SiGe [F-43m], primary knock-on silicon atom, PKA bonded to 4 Ge, 144-atom supercell, 0 K, recoil along [-1 1 0.2], 43° from the direction to a bonded neighbor, impact parameter 0.5 Å relative to the Si atom 3.9 Å ahead
functional: r²SCAN molecular dynamics
peak displacement of the struck atom (6.91 eV recoil): 2.33 Å
peak displacement of the struck atom (8.29 eV recoil): 2.66 Å
peak displacement of the struck atom (9.95 eV recoil): 3.05 Å
peak displacement of the struck atom (10.9 eV recoil): 3.34 Å
peak displacement of the struck atom (11.9 eV recoil): 5.02 Å

Si [Fd-3m], primary knock-on silicon atom, primary knock-on atom with 4 bonds to Si, directed along [0.72 1 0.27], 24° from head-on with a bonded neighbor, aimed 1.0 Å wide of the Si atom 2.1 Å ahead, 144-atom system at 0 K
functional: r²SCAN molecular dynamics
peak displacement of the struck atom (18.8 eV recoil): 2.80 Å
peak displacement of the struck atom (20.6 eV recoil): 2.85 Å